Computed values

According to GGA-PBEsol, the (110) surface plane of MnPtAs [F-43m] (d_slab = 8.4 Å) has an electron work function of 4.61 eV. According to r²SCAN+SOC, the (111) surface plane of L12 Ag3In (d_slab = 4.9 Å) has an electron work function of 4.23 eV. According to rVV10, the (110) surface plane of Co2Cu2Al [Imm2] (d_slab = 8.3 Å) has an electron work function of 4.93 eV. At the rev-vdW-DF2 level, a freestanding sheet of VGe2As [R3m] (3-layer) shows an electron work function of 4.70 eV. At the PBEsol+D3(BJ) level, the (100) surface plane of BaAl4 [I4/mmm] (d_slab = 9.0 Å) shows an electron work function of 3.55 eV. At the rSCAN level, a freestanding sheet of SnCuS2 [P4mm] (2-layer) (remark: doubtful) shows an electron work function of 4.48 eV. According to GGA-PBE, the (100) surface plane of RuRh5 [C2/m] (d_slab = 11.3 Å) has an electron work function of 4.93 eV. According to GGA-PBEsol, a neutral W vacancy (V_W) in a sheet of WSeTe (36 atoms/cell) (remark: doubtful) has an electron work function of 4.87 eV. According to GGA-PBEsol, the (110) surface plane of ordered Zr0.5Ti0.5N [P4/mmm] (d_slab = 6.7 Å) has an electron work function of 2.36 eV. At the rev-vdW-DF2 level, a freestanding sheet of SnSTe [P3m1] (4-layer) shows an electron work function of 5.06 eV. At the r²SCAN level, the (100) surface plane of Co3Ni2Si10 [C2/m] (d_slab = 10.9 Å) shows an electron work function of 5.02 eV. According to PBE+D3(BJ), the (100) surface plane of CuBiOTe [P4/nmm] (d_slab = 10.0 Å) has an electron work function of 3.77 eV.